Simulation summary

crystal, space group, case, theory, density of states within about 0.2 eV of the Fermi level [states/eV per atom]
Co4CuAl5, #166, (0001) plane strained biaxially by +3%, LDA, 0.591